Calculated properties

SrMgAl4 in P6/mmm, hexagonal by PET-OMat-S (machine-learned potential) → elastic stiffness c44 16.20 GPa, polycrystalline Poisson's ratio ν (Hill average) 0.298, longitudinal wave velocity of the polycrystalline aggregate 5.078 km s⁻¹, transverse wave speed cT in a polycrystalline solid 2.724 km s⁻¹, θD from elastic constants 319.6 K
MgHf2C in R-3m, rhombohedral, N substituting for C (N_{C}), 1 of 13 replaced by r2SCAN → unit-cell parameter a 3.272 Å, lattice parameter c 23.26 Å, ⟨d⟩ from the doped site to its 6 NNs 2.247 Å, change in cell volume per atom -0.367 %
ordered WSe1.5Te0.5 in Pm, monoclinic, sheet, 1L nanosheet by SOGGA (remark: doubtful: it includes the strain energy of another functional's geometry) → formation enthalpy -0.38 eV atom⁻¹
FeCo2Ga in Fm-3m, cubic by r2SCAN+SOC → net magnetization 1.29 μB/atom [experimental value: saturation moment per atom = 1.29 μB]